{"formula": "AlZnLa3S7", "sg": "P6_3", "case": "Si(Al)", "xc": "HSE06", "remark": "further charges may be stable", "(+1/-1) charge transition level above the VBM [eV]": 2.80, "(+1/-1) charge transition level below the CBM [eV]": 0.51}